Simulation summary

Crystal, System, Functional, Remark, Transition level above valence band of monolayer WS2 (+1/0) [eV]
O vacancy near the interface of a-HfO2 on ML WS2, "z = 4.2 Å into a-HfO2 (z = 0 at interface 1), bonding neighbors: 3 Hf", HISS, one site in one model; one charge is only metastable; the same calculation in HSE06 missed its lab check, 2.45